## InRu2Y3 (space group P4/mmm), +2% axial strain along [100] at fixed cross-section
HSEsol results
calculated band gap E_g: 0.00 eV

## CePt (space group Cmcm), +3.6% axial strain along [100] at fixed cross-section
DFT (r2SCAN) results
calculated band gap E_g: 0.00 eV
lab value: unstrained CePt (CrB type, Cmcm): band gap 0 eV (a metal, no gap)

## As3Ga7N2P2 (space group Cm)
DFT (r2SCAN) results
calculated band gap E_g: 0.68 eV

## Lu2ZnSi2 (space group Immm)
HSE12s+SOC results
calculated band gap E_g: 0.00 eV

## Sn2C5Si (space group Pmm2)
hybrid DFT (HSE06) results
calculated band gap E_g: 0.00 eV

## CoSi2V5 (space group P-4m2), under uniaxial strain of +1.2% in the [110] direction
DFT (LDA) results
calculated band gap E_g: 0.00 eV

## VReFe4 (space group F-43m), -2% biaxial strain in the (001) plane
PBEsol+DMFT results
calculated band gap E_g: 0.00 eV

## Ni2Sc2Se7 (space group Fd-3m)
DFT-PBEsol results
calculated band gap E_g: 0.00 eV